{"compound": "hydroxylated (0001) surface of wurtzite ZnO with 5.6 bridging OH groups per nm²", "system": "In atom (in C10H14InO4; bonded to 4 O, and to 2 O of the surface) of the adsorbed product of the step O-H* + In(acac)3 → O-In(acac)2* + Hacac, coverage = 0.92/nm2", "method": "r²SCAN+rVV10", "remark": "the slab has an unscreened polarization field; the product may have lower forms", "smallest bond length d(In–O) [Å]": 2.16, "longest In–O bond length [Å]": 2.20, "smallest r(In–O) to a substrate atom [Å]": 2.05, "longest In–O(surf) bond length [Å]": 2.17, "height above the topmost non-hydrogen atom of the adsorbate-free surface [Å]": 1.6}